At the DFT-HSE06 level, ordered Mg0.5Zn0.5Se (Pna2_1, orthorhombic) shows a computed Eg^dir of 3.03 eV, a density ρ of 4.15 g/cc and an E_hull (compound itself excluded from the hull) of 10 meV per atom.